Computed values

Task: estimate the ωB97M-V/SMD//B3LYP-D4 with 12 explicit outer waters and a learned potential's vibrations result for the aqueous conversion of [Y(OH)2(H2O)5]⁺ (capped octahedral, singlet) to [Y(OH)2(H2O)6]⁺ (dodecahedral, singlet) (balanced with H2O(l)) (remark: not checked against measurements; unsure by about 10 kJ/mol).
Answer: ΔG°(25 °C) 1.0 kJ/mol

Q: What does ωB97M-V/SMD//B3LYP-D4 with no outer waters give for the aqueous conversion of [Cu(C7H4O3)(H2O)4] (octahedral, doublet, ligand bound by 1 carboxyl O and 1 phenolic O) to [Cu(C7H4O3)(H2O)2] (square planar, doublet, ligand bound by 1 carboxyl O and 1 phenolic O) (balanced by liquid water; ligand, in any protonation state: salicylate) (remark: not checked against measurements)?
A: The ΔG°(25 °C) is -0.4 kJ/mol.

Task: estimate the ωB97M-V/SMD//B3LYP-D4 with 12 explicit outer waters and a learned potential's vibrations result for the aqueous conversion of [Ag(C3H2O4)(H2O)]⁻ (T-shaped, singlet, ligand bound by 2 carboxyl O) to [Ag(C3H2O4)(H2O)2]⁻ (T-shaped, singlet, ligand bound by 1 carboxyl O) (balanced by liquid water; ligand, in any protonation state: malonate) (remark: not checked against measurements; unsure by about 10 kJ/mol).
Answer: ΔG°(25 °C) 4.0 kJ/mol

Q: What does LC-ωPBE-D3(BJ)/SMD//B3LYP-D4 with no outer waters give for the aqueous conversion of [In(C10H8N2)(H2O)4]³⁺ (octahedral, singlet, ligand bound by 2 ring N) to [In(C10H8N2)(H2O)5]³⁺ (capped trigonal prismatic, singlet, ligand bound by 2 ring N) (balanced by liquid water; ligand, in any protonation state: 2,2′-bipyridine) (remark: not checked against measurements)?
A: The ΔG°(25 °C) is 22.4 kJ/mol.

Task: estimate the PBE0-D3(BJ)/SMD//B3LYP-D4 with no outer waters result for the aqueous conversion of [La(C4H4O6)(H2O)7]⁺ (capped square antiprismatic, singlet, ligand bound by 2 carboxyl O, protonated at alcohol O ×2) to [La(C4H4O6)(H2O)6]⁺ (dodecahedral, singlet, ligand bound by 2 carboxyl O, protonated at alcohol O ×2) (balanced by liquid water; ligand, in any protonation state: L-tartrate) (remark: not checked against measurements).
Answer: ΔG°(25 °C) -9.5 kJ/mol

Task: estimate the PBE0-D3(BJ)/SMD//B3LYP-D4 with no outer waters result for the aqueous conversion of [CdF(OH)(H2O)3] (distorted trigonal bipyramidal, singlet) to [CdF(OH)(H2O)2] (tetrahedral, singlet) (balanced with H2O(l)) (remark: not checked against measurements; a structure keeps a stray imaginary mode).
Answer: ΔG°(25 °C) -3.0 kJ/mol

Task: estimate the r2SCAN-D4/SMD//B3LYP-D4 with no outer waters result for the aqueous conversion of [InCl3(H2O)3] (distorted octahedral, singlet) to [InCl3(H2O)] (tetrahedral, singlet) (balanced with H2O(l)) (remark: not checked against measurements).
Answer: ΔG°(25 °C) 18.8 kJ/mol

Task: estimate the r2SCAN-D4/SMD//B3LYP-D4 with no outer waters result for the aqueous conversion of [TiO(NO3)(OH)(H2O)3] (distorted octahedral, singlet, ligand bound by 1 O) to [TiO(NO3)(OH)(H2O)2] (octahedral, singlet, ligand bound by 2 O) (balanced by liquid water; ligand, in any protonation state: nitrate) (remark: not checked against measurements).
Answer: ΔG°(25 °C) -1.9 kJ/mol

Q: What does PBE0-D3(BJ)/SMD//B3LYP-D4 with no outer waters give for the aqueous conversion of [YCl(H2O)7]²⁺ (dodecahedral, singlet) to [YCl(H2O)6]²⁺ (capped octahedral, singlet) (balanced by liquid water) (remark: not checked against measurements)?
A: The ΔG°(25 °C) is 4.8 kJ/mol.

Task: estimate the r2SCAN-D4/SMD//B3LYP-D4 with no outer waters result for the aqueous conversion of [RuOF3(OH)(H2O)] (distorted octahedral, singlet) to [RuOF3(OH)(H2O)] (octahedral, triplet) (remark: not checked against measurements).
Answer: ΔG°(25 °C) -8.6 kJ/mol

Task: estimate the LC-ωPBE-D3(BJ)/SMD//B3LYP-D4 with no outer waters result for the aqueous conversion of [Zr(CH3O3S)(OH)3(H2O)2] (distorted octahedral, singlet, ligand bound by 1 sulfuryl O) to [Zr(CH3O3S)(OH)3(H2O)] (trigonal bipyramidal, singlet, ligand bound by 1 sulfuryl O) (balanced by liquid water; ligand, in any protonation state: methanesulfonate) (remark: not checked against measurements).
Answer: ΔG°(25 °C) 18.4 kJ/mol

Q: What does ωB97M-V/SMD//B3LYP-D4 with no outer waters give for the aqueous conversion of [Ni(C2H4NO2)(OH)(H2O)3] (octahedral, triplet, ligand bound by 1 amine N and 1 carboxyl O) to [Ni(C2H4NO2)(OH)(H2O)4] (octahedral, triplet, ligand bound by 1 amine N) (balanced by liquid water; ligand, in any protonation state: glycinate) (remark: not checked against measurements)?
A: The ΔG°(25 °C) is 32.0 kJ/mol.

Q: What does LC-ωPBE-D3(BJ)/SMD//B3LYP-D4 with no outer waters give for the aqueous conversion of [WO(O2)(OH)2(H2O)2] (distorted pentagonal bipyramidal, singlet, ligand bound by 2 O) to [WO(O2)(OH)2(H2O)] (octahedral, singlet, ligand bound by 2 O) (balanced by liquid water; ligand, in any protonation state: peroxide) (remark: not checked against measurements)?
A: The ΔG°(25 °C) is 1.6 kJ/mol.

Task: estimate the ωB97M-V/SMD//B3LYP-D4 with 12 explicit outer waters and a learned potential's vibrations result for the aqueous conversion of [Sb(C6H6O7)(OH)(H2O)] (square pyramidal, singlet, ligand bound by 1 alcohol O and 2 carboxyl O, protonated at carboxyl O ×2) to [Sb(C6H6O7)(OH)(H2O)2] (square pyramidal, singlet, ligand bound by 1 alcohol O and 1 carboxyl O, protonated at carboxyl O ×2) (balanced by liquid water; ligand, in any protonation state: citrate) (remark: not checked against measurements; unsure by about 10 kJ/mol).
Answer: ΔG°(25 °C) 25.0 kJ/mol

Q: What does PBE0-D3(BJ)/SMD//B3LYP-D4 with no outer waters give for the aqueous conversion of [Sc(SO4)(H2O)5]⁺ (pentagonal bipyramidal, singlet, ligand bound by 2 sulfuryl O) to [Sc(SO4)(H2O)7]⁺ (square antiprismatic, singlet, ligand bound by 1 sulfuryl O) (balanced by liquid water; ligand, in any protonation state: sulfate) (remark: not checked against measurements)?
A: The ΔG°(25 °C) is 32.1 kJ/mol.

Task: estimate the ωB97M-V/SMD//B3LYP-D4 with no outer waters result for the aqueous conversion of [Ru(C6H6NO6)(H2O)2] (octahedral, doublet, ligand bound by 1 amine N and 3 carboxyl O) to [Ru(C6H7NO6)(OH)(H2O)2] (octahedral, doublet, ligand bound by 1 amine N and 2 carboxyl O, protonated at carboxyl O) (balanced by liquid water; ligand, in any protonation state: nitrilotriacetate) (remark: not checked against measurements).
Answer: ΔG°(25 °C) 27.2 kJ/mol

Q: What does PBE0-D3(BJ)/SMD//B3LYP-D4 with no outer waters give for the aqueous conversion of [Ce(C2H3O2)(H2O)7]²⁺ (tricapped trigonal prismatic, doublet, ligand bound by 2 carboxyl O) to [Ce(C2H3O2)(H2O)7]²⁺ (dodecahedral, doublet, ligand bound by 1 carboxyl O) (ligand, in any protonation state: acetate) (remark: not checked against measurements)?
A: The ΔG°(25 °C) is -3.6 kJ/mol.

Task: estimate the LC-ωPBE-D3(BJ)/SMD//B3LYP-D4 with no outer waters result for the aqueous conversion of [TiF3(OH)2]⁻ (trigonal bipyramidal, singlet) to [TiF3(OH)2(H2O)]⁻ (octahedral, singlet) (balanced with H2O(l)) (remark: not checked against measurements).
Answer: ΔG°(25 °C) 13.4 kJ/mol

Task: estimate the ωB97M-V/SMD//B3LYP-D4 with no outer waters result for the aqueous conversion of [TaO(C3H7NO2)(OH)3(H2O)] (distorted octahedral, singlet, ligand bound by 1 carboxyl O, protonated at amine N) to [TaO(C3H6NO2)(OH)2] (square pyramidal, singlet, ligand bound by 1 amine N and 1 carboxyl O) (balanced by liquid water; ligand, in any protonation state: L-alaninate) (remark: not checked against measurements).
Answer: ΔG°(25 °C) 1.9 kJ/mol

Task: estimate the PBE0-D3(BJ)/SMD//B3LYP-D4 with no outer waters result for the conversion of singlet octahedral [AlCl(OH)(H2O)4]⁺ to singlet trigonal bipyramidal [AlCl(OH)(H2O)3]⁺ in aqueous solution (balanced with H2O(l)) (remark: not checked against measurements).
Answer: ΔG°(25 °C) 8.3 kJ/mol

Q: What does LC-ωPBE-D3(BJ)/SMD//B3LYP-D4 with no outer waters give for the aqueous conversion of [Cu(C2H4NO2)(H2O)4]⁺ (octahedral, doublet, ligand bound by 1 amine N and 1 carboxyl O) to [Cu(C2H4NO2)(H2O)3]⁺ (square pyramidal, doublet, ligand bound by 1 amine N and 1 carboxyl O) (balanced by liquid water; ligand, in any protonation state: glycinate) (remark: not checked against measurements)?
A: The ΔG°(25 °C) is -6.6 kJ/mol.

Q: What does r2SCAN-D4/SMD//B3LYP-D4 with no outer waters give for the aqueous conversion of C3H6NO2S⁻ (singlet, protonated at thiol S) to C3H6NO2S⁻ (singlet, protonated at amine N) (ligand, in any protonation state: L-cysteinate) (remark: not checked against measurements)?
A: The ΔG°(25 °C) is 19.9 kJ/mol.

Task: estimate the LC-ωPBE-D3(BJ)/SMD//B3LYP-D4 with no outer waters result for the aqueous conversion of [FeF2(OH)(H2O)3] (distorted octahedral, sextet) to [FeF2(OH)(H2O)] (tetrahedral, sextet) (balanced with H2O(l)) (remark: not checked against measurements).
Answer: ΔG°(25 °C) -2.9 kJ/mol

Task: estimate the ωB97M-V/SMD//B3LYP-D4 with 12 explicit outer waters and a learned potential's vibrations result for the aqueous conversion of [Co(C2H3O2)2(H2O)4] (octahedral, quartet, ligand bound by 2 carboxyl O) to [Co(C2H3O2)2(H2O)3] (octahedral, quartet, ligand bound by 3 carboxyl O) (balanced by liquid water; ligand, in any protonation state: acetate) (remark: not checked against measurements; unsure by about 10 kJ/mol).
Answer: ΔG°(25 °C) 5.0 kJ/mol

Task: estimate the r2SCAN-D4/SMD//B3LYP-D4 with no outer waters result for the aqueous conversion of [FeF4(H2O)2]⁻ (octahedral, sextet) to [FeF4(H2O)]⁻ (trigonal bipyramidal, sextet) (balanced with H2O(l)) (remark: not checked against measurements).
Answer: ΔG°(25 °C) 0.8 kJ/mol

Q: What does PBE0-D3(BJ)/SMD//B3LYP-D4 with no outer waters give for the aqueous conversion of [B(C4H4O6)(OH)2]⁻ (tetrahedral, singlet, ligand bound by 1 alcohol O and 1 carboxyl O, protonated at alcohol O and carboxyl O) to [B(C4H3O6)(OH)(H2O)]⁻ (tetrahedral, singlet, ligand bound by 1 alcohol O and 1 carboxyl O, protonated at alcohol O) (balanced by liquid water; ligand, in any protonation state: L-tartrate) (remark: not checked against measurements)?
A: The ΔG°(25 °C) is 5.8 kJ/mol.

Task: estimate the ωB97M-V/SMD//B3LYP-D4 with 12 explicit outer waters and a learned potential's vibrations result for the aqueous conversion of [Zr(C2O4)(OH)2(H2O)3] (capped trigonal prismatic, singlet, ligand bound by 2 carboxyl O) to [Zr(C2O4)(OH)2(H2O)4] (dodecahedral, singlet, ligand bound by 2 carboxyl O) (balanced by liquid water; ligand, in any protonation state: oxalate) (remark: not checked against measurements; unsure by about 10 kJ/mol).
Answer: ΔG°(25 °C) 20.0 kJ/mol

Task: estimate the LC-ωPBE-D3(BJ)/SMD//B3LYP-D4 with no outer waters result for the aqueous conversion of [InF2(H2O)4]⁺ (octahedral, singlet) to [InF2(H2O)5]⁺ (pentagonal bipyramidal, singlet) (balanced with H2O(l)) (remark: not checked against measurements; a structure keeps a stray imaginary mode).
Answer: ΔG°(25 °C) 24.4 kJ/mol

Task: estimate the r2SCAN-D4/SMD//B3LYP-D4 with no outer waters result for the change from octahedral [SiF4(H2O)2] (S = 0) to trigonal bipyramidal [SiF4(H2O)] (S = 0) in aqueous medium (balanced with H2O(l)) (remark: not checked against measurements).
Answer: ΔG°(25 °C) 9.9 kJ/mol

Task: estimate the r2SCAN-D4/SMD//B3LYP-D4 with no outer waters result for the aqueous conversion of [TiO(CH4N2O)(OH)2(H2O)2] (distorted octahedral, singlet, ligand bound by 1 carbonyl O) to [Ti(CH4N2O)(OH)4] (trigonal bipyramidal, singlet, ligand bound by 1 carbonyl O) (balanced by liquid water; ligand, in any protonation state: urea) (remark: not checked against measurements).
Answer: ΔG°(25 °C) -14.5 kJ/mol

Task: estimate the ωB97M-V/SMD//B3LYP-D4 with 12 explicit outer waters and a learned potential's vibrations result for the [GeF4(OH)(H2O)]⁻(aq) → [GeF4(OH)]⁻(aq) step (octahedral → TBP, both in the singlet state) (balanced with H2O(l)) (remark: not checked against measurements; unsure by about 10 kJ/mol).
Answer: ΔG°(25 °C) 21.0 kJ/mol

Task: estimate the ωB97M-V/SMD//B3LYP-D4 with no outer waters result for the aqueous conversion of [TiO(SO4)(H2O)4] (distorted octahedral, singlet, ligand bound by 1 sulfuryl O) to [Ti(SO4)(OH)2(H2O)2] (octahedral, singlet, ligand bound by 2 sulfuryl O) (balanced by liquid water; ligand, in any protonation state: sulfate) (remark: not checked against measurements).
Answer: ΔG°(25 °C) -3.6 kJ/mol